Computed values

Q: What does r2SCAN give for the (100) surface of orthorhombic ZrHf2O in Pnna (thickness t = 8.3 Å)?
A: The density of states within about 0.2 eV of the Fermi level is 0.892 states/eV per atom.

Task: estimate the MEAM (force field) result for tetragonal CoFeMn2 in I-4m2.
Answer: bulk modulus 168 GPa

Task: estimate the r2SCAN result for the (010) surface of orthorhombic Ru6V5Si in Cmmm (thickness t = 19.0 Å).
Answer: mean distance to the nearest neighbour 2.517 Å, distance between the film's outermost nuclei 17.19 Å and shortest distance between two atoms 2.403 Å

Task: estimate the r2SCAN result for rhombohedral Ga8NAs7 in R3.
Answer: volume 20 Å³ per atom

Q: What does PET-OMat-S (machine-learned potential) give for the Fe_Pt[0] defect in tetragonal PtCo2FeN in P4/mmm (30-atom cell, chemical potentials of the pure elements)?
A: The defect formation energy is 0.4 eV.

Q: What does PBEsol give for the (001) surface of In2Cu2Sn in C2/c (5.7 Å film)?
A: The density of states within about 0.2 eV of the Fermi level is 0.427 states/eV per atom.

Task: estimate the PBEsol+SOC result for the (100) surface of tetragonal InPd2Pu2 in P4/mbm (thickness t = 11.1 Å) (remark: not the ground state).
Answer: net moment 2.0 μB per atom

Q: What does r2SCAN give for a neutral Si vacancy in Ge6SiC in R3m (32-atom cell, from the pure elements)?
A: The defect formation energy is 3.2 eV.

Task: estimate the r2SCAN result for the (100) surface of tetragonal V3B2 in P4/mbm (thickness t = 11.4 Å).
Answer: work function 4.1 eV

Task: estimate the PET-OMat-S (machine-learned potential) result for Fe4Al3Si in P4/mmm.
Answer: energy of formation -0.4 eV per atom

Q: What does r2SCAN give for the (010) surface of monoclinic In4Au5Co in Cm (thickness t = 6.6 Å) (remark: doubtful)?
A: The surface energy is 0.7 J/m².

Q: What does r2SCAN give for orthorhombic PbSnRh in Ima2?
A: The density of states within about 0.4 eV of the Fermi level is 0.459 states/eV per atom and the energy of mixing from RhSn2 and RhPb2 in the I4/mcm structure is 20.27 meV/atom.

Task: estimate the PET-OMAD-S (machine-learned potential) result for As substituting for Te (site 2 of 4) in Ge7SSe2Te4 in Cm (1 in 12) (remark: doubtful: it relaxed to a cell whose proportions differ from the given one's by over 8%).
Answer: substitution energy 0.4 eV

Q: What does HSE06 give for the (110) surface of tetragonal ZrHfCSi in P4/mmm (thickness t = 7.5 Å) (remark: doubtful: it includes the strain energy of another functional's geometry)?
A: The surface energy is 1.0 J/m².

Task: estimate the r2SCAN result for the Zn_Ga defect (site 2 of 2) in triclinic Ga2In2P3Sb in P1 (1 in every 8 substituted) (remark: doubtful).
Answer: net spin moment of the cell 0.451 μB and largest spin moment on one atom 0.055 μB

Task: estimate the HSE06 result for the (11-20) surface of rhombohedral lutetium(III) telluride in R-3 (thickness t = 14.6 Å).
Answer: mean distance to the nearest neighbour 2.953 Å, distance between the film's outermost nuclei 14.29 Å and shortest distance between two atoms 2.843 Å

Q: What does r2SCAN+D3(BJ) give for a nanosheet of trigonal PdPtTe3S in P3m1 (1L)?
A: The cleavage energy is 0.9 J/m².

Q: What does PBEsol give for a neutral Ni vacancy in AgNi2GaF8 in Cmmm (24-atom cell)?
A: The largest spin moment on one atom is 1.757 μB.

Task: estimate the AM05 result for the (100) surface of monoclinic Al3In2N5 in C2 (thickness t = 14.6 Å).
Answer: calculated band gap 0.7 eV

Task: estimate the HSE06 result for the Cd_Ag defect in tetragonal Ag2BaSiSe4 in I-42m (dopant: Cd, 12.5%).
Answer: calculated widest gap near the Fermi level 0.845 eV and calculated gap between filled and empty levels 0.000 eV
When undoped Ag2BaSiSe4 (tetragonal, I-42m) is measured, the band gap is 1.83 eV.

Q: What does r2SCAN give for the Pt_Rh defect (next to 6 Rh and 6 Ru) in trigonal NiRh2Ru7 in P3m1 (dopant: Pt, 16.7%)?
A: The lattice constant a is 2.698 Å, the lattice constant c is 21.18 Å, the mean distance from the doped site to its 12 nearest neighbours is 2.704 Å and the change in volume per atom is 0.354 %.

Q: What does rev-vdW-DF2 give for rhombohedral ZrHf2S3Se3 in R3?
A: The energy of formation is -1.5 eV per atom.

Task: estimate the r2SCAN result for the (100) surface of tetragonal ZrHfCN in I-4m2 (thickness t = 9.2 Å).
Answer: calculated band gap 0.0 eV

Q: What does AM05 give for the (100) surface of orthorhombic CuPtFe in Imm2 (thickness t = 4.0 Å) (remark: doubtful: it includes the strain energy of another functional's geometry)?
A: The surface energy is 2.6 J/m².